{"formula": "Li2PtC2", "sg": "P-3m1", "case": "[11-20] axis strained uniaxially by +1%", "xc": "DFT (PBE)", "volume [Å³/atom]": 13.7}
{"formula": "BaCrSb2", "sg": "I4/mmm", "xc": "DFT (PBE)", "lattice constant a [Å]": 4.400, "lattice constant c [Å]": 25.00, "density [g/cm³]": 5.940, "mean distance to the nearest neighbour [Å]": 3.039, "shortest distance from Sb to its first shell of neighbours [Å]": 2.749, "longest distance from Sb to its first shell of neighbours [Å]": 3.111}